monoclinic Lu2ZrO5 [C2/m] was studied in r2SCAN, where its ion-clamped dielectric constant (r²SCAN) equals 4.22.
Within Meep, on r2SCAN+rVV10, orthorhombic CaMgBi [Pnma] is found to have a dense-line contrast of the mask of 93.4 % and a reticle-induced offset in best focus between two pitches of 15.5 nm.